Calculated properties

[MS0] tetragonal In4GaNAs4 (I-4), neutral indium on the arsenic site (In_As), 30-atom host supercell: calculated HOMO-LUMO gap = 0.000 eV
[MS1] TiSn4S9Se (P1), neutral S vacancy (site 5 of 9), 30-atom cell: calculated HOMO-LUMO gap = 0.000 eV
[TM] rhombohedral KZn4P3 (R-3m), sulfur substituting for phosphorus (S_P) (6-fold site), substitution level 1/12: calculated HOMO-LUMO gap = 0.000 eV
[HSE06] triclinic PbSnSe2 (P-1): calculated HOMO-LUMO gap = 0.175 eV
[LDA] hexagonal AuRhO2 (P63/mmc), neutral oxygen self-interstitial (O_i), 32-atom host supercell: calculated HOMO-LUMO gap = 0.000 eV
[LDA] trigonal Sn6GeSi5 (P3m1), neutral tin monovacancy (V_Sn) (site 4 of 6), 36-atom host supercell: calculated HOMO-LUMO gap = 0.000 eV
[LAK] trigonal CdAl2SnO6 (P-3m1), silver substituting for cadmium (Ag_Cd), substitution level 1/4 (remark: doubtful: the moment doesn't fit the electron count, so bands are partly filled on this k-mesh): calculated HOMO-LUMO gap = 0.000 eV
[GW (G₀W₀@r²SCAN)] CaAg2GeF8 (Cmmm), neutral Ge interstitial, 24-atom cell: calculated HOMO-LUMO gap = 2.472 eV